Calculated properties

Formula & System & Functional & Remark & Defect-induced initial-state W 4f binding-energy shift for one atom 3.3 Å from the defect center (lower-valued of 2 site types at that distance) [eV] & Defect-induced W 4f XPS binding energy shift in the initial-state approximation for the one atom of the higher-valued of 2 types located 3.3 Å from the center of the defect [eV] & Initial-state Hf 4f XPS shift produced by the defect at a single atomic site 3.3 Å from its center [eV] & Initial-state O 1s XPS shift produced by the defect at a single atomic site 3.8 Å from its center [eV] \\
\hline
amorphous HfO$_{2}$ layer between (110)-oriented tungsten electrodes with an additional 6.2 oxygen atoms per square nanometre & Al on W's site (in the electrode's outer plane; nearest its centre are Al at 0.0 Å, O at 1.8 Å and W at 2.6 Å) in a stack & PBEsol on r²SCAN geometries & atoms' shifts narrowly missed their lab check; one small model of the interface; the stack has a lower, rebuilt form & -0.07 & 0.05 & 0.02 & -0.08 \\